Simulation summary

vacuum-separated Hf0.5Zr0.5O2 (011) slab containing 8 cation planes and constructed from the non-centrosymmetric orthorhombic structure (space group Pca2_1), P ∥ c, alt. Hf/Zr planes, F⁻ ads. on (+) face, O swapped for F on (−) face, 1 each per 37 Å²; PBEsol on r2SCAN+rVV10 geometries (remark: not checked against measurements); surface formation energy (mean of both faces, relative to the crystal and free HF and H2O at 0 K): 0.89 J m-2; E − E_ref (ref.: bulk monoclinic P21/c with isolated HF and H2O at 0 K): 316.0 meV per cation; energy of the uncleaved crystal above the bulk monoclinic phase (space group P21/c): 55.2 meV per cation; vacuum level on the side the polarization points toward minus that on the opposite side: 1.90 eV
unsupported ultrathin film of rutile-phase TiO2 (P42/mnm) consisting of 6 cation planes parallel to (101), 2×1 cell, with 2 × (O replaced by 2 F) on each face per 50 Å² cell; r2SCAN+rVV10 (remark: not checked against measurements); surface formation energy (mean of both faces, relative to the crystal and free HF and H2O at 0 K): 0.10 J m-2; substitution energy per O replaced with 2 F, relative to the clean slab, with HF as reactant and H2O as by-product (negative if exothermic): -2.132 eV; abs(E_vac(top face) − E_vac(bottom face)): 0.00 eV; ionisation potential shift relative to the clean slab (measured from the bulk valence band maximum, averaged over the two faces): 1.29 eV